Within DFT (PBEsol), a sheet of GeP (+2.4% biaxial strain in its plane) is found to have an IP of 5.7 eV.
SnMg2GeO6 (R3) was studied in DFT (PBEsol), where its unit-cell parameter a equals 5.131 angstrom, its c equals 13.85 angstrom, its ρ equals 5.299 g/cm3, its mean nearest-neighbour distance equals 1.958 angstrom, its shortest Ge–neighbor distance in the first coordination shell equals 1.881 angstrom and its maximum distance from Ge to its first-shell neighbors equals 1.979 angstrom.
Zn5CdS6 (R3m) (uniaxial strain ∥ [0001]: +2%) was studied in Stillinger-Weber (force field), where its total energy per atom referenced to zero strain equals 1.938 meV per atom and its uniaxial normal stress (compression negative) equals 1.457 GPa.
Within hybrid DFT (HSE06), a 2D slab of PbHfTe2Se2 (in the unit cell of HfSnTe2Se2) is found to have a calculated Eg of 0.0 eV.